Calculated properties

Compound & Case & Functional & Remark & Result \\
\hline
Si-O bond-breaking step in wet etching of low-k SiCOH (modeled by the Si(CH₃)₂(OH)-OSi(OH)₃ cluster) by H₃PO₄ in water & extra explicit H2O: 3, etchant: 1 mol/L, pathway: direct, no adduct & PBE0-D3(BJ)/SMD//B3LYP-D4 & this method missed its lab check & ΔG‡ at 25 °C (maximum rise in G from the reactants or any prior minimum) 97.2 kJ mol⁻¹; common logarithm of the transition-state theory (TST) rate per bond per second in 1 molar etchant at 25 °C -4.2 \\
the reaction CHCHCH* → C2H2* + CH* on N/Ti-terminated TiN(100) & - & harmonic transition-state theory on RPBE//rev-vdW-DF2 & - & log10 of the rate constant of the forward reaction in s⁻¹ at 200 °C -12.1; log10 of the rate constant of the forward reaction in s⁻¹ at 300 °C -7.9; log10 of the rate constant of the forward reaction in s⁻¹ at 400 °C -4.9; log10 of the backward rate constant in site⁻¹ s⁻¹ at 300 °C and unit coverages 9.2 \\
clean amorphous InGaZnO₄ & surface In atom (bonded to 4 O, and to Cl of the adsorbate; 1.2 Å below the adsorbate-free surface's top heavy atom) beside intact adsorbed MoO2Cl2, θ = 0.86 nm⁻² & r2SCAN ΔSCF on r2SCAN+rVV10 geometries & its lab check passed, but had no case like this; one small patch, and a learned potential made the glass; partly dissociated, with a bond stretched by over 18%; at best metastable, as a reacted form is lower & In 3d5/2 binding energy shift relative to the substrate peak 0.44 eV; initial-state component of the In 3d5/2 binding energy shift with respect to the substrate line 0.38 eV; relaxation contribution to the In 3d5/2 chemical shift with respect to the substrate peak 0.06 eV \\
Mo(acac)2* + H* → Mo(acac)* + Hacac* on Mo(321) & Hacac: acetylacetone (enol), acac: acetylacetonate & optB88-vdW//rev-vdW-DF2 & the same calculation in rev-vdW-DF2 missed its lab check; a much lower path may exist; DFT didn't follow the whole path & activation barrier with respect to the separately adsorbed reactants 2.57 eV \\
the gas-phase dissociative ionization e⁻ + AlFCl → AlCl⁺ + F + 2 e⁻ & - & PBE0-D3(BJ)//ωB97X-D3(BJ) & not checked against measurements & thermochemical threshold at 0 K 13.73 eV \\
ferroelectric orthorhombic HfO₂ & Ru interstitial, at the global minimum of its migration energy profile & HSE & a rival form or path lies close; not checked against measurements & relaxation volume in charge state +1 with the Fermi level at the valence band maximum 17.4 Å^3; relaxation volume (charge state +1, electron reservoir at the CBM) 18.8 Å^3 \\
O-loss channel forming SbBr₃⁻ in DEA to gaseous SbOBr₃ & - & r2SCAN-D4//ωB97X-D3(BJ) & not checked against measurements & thermochemical threshold at 0 K 0.40 eV \\
surface reaction CH₂OH_ads → HCHO_ads + H_ads on single-crystal Ru(10-11) & - & rev-vdW-DF2 & not checked against measurements & reaction energy with each species adsorbed separately -0.85 eV \\
cation-codoped polar orthorhombic ZrO₂ containing Ga (3.12% of cation sites) and Ta (3.12% of cation sites) & fully relaxed Zr₃₀GaTaO₆₄ supercell, one special quasi-random structure & HSE & - & mean strain-clamped static permittivity, electronic plus ionic 25.5; static dielectric constant along the long a axis at fixed strain 20.9; low-frequency dielectric constant along [010], clamped cell 27.7; static dielectric constant parallel to the polarization axis c at constant strain 27.8 \\
gas-phase reaction GeMe3(CF3) → GeMe2(CF3) + Me & - & a collision-limit estimate on ωB97M-V//PBE0-D3(BJ) & not checked against measurements & maximum possible log10 k∞ at 200 °C, k∞ in s⁻¹ -18.7; maximum possible log10 k∞ at 300 °C, k∞ in s⁻¹ -12.1; maximum possible log10 k∞ at 400 °C, k∞ in s⁻¹ -7.5 \\
gas-phase reaction Ta(NEt)Et3 → Ta(NEt)Et2 + Et & - & r2SCAN-D4//PBE0-D3(BJ) & - & bond dissociation enthalpy at 298 K 284.1 kJ mol⁻¹ \\
the gas-phase dissociative ionization e⁻ + HNO3 → NO2 + OH⁺ + 2 e⁻ & parent molecule: nitric acid & CCSD(T)//ωB97X-D3(BJ) & - & thermochemical threshold at 0 K 14.95 eV \\